First-principles data

crystal & case & method & remark & C_Q(¹¹⁵In) [MHz] \\
\hline
reduced-density amorphous InGaZnO₄ (ρ = 5.24 g cm⁻³) & In atom (bonded to 5 O at 2.00 to 2.33 Å), melt-quench model no. 5, without defects & HSE06 on r2SCAN geometries & such values missed their lab check, which had only other elements; a learned potential made the glass & -347 \\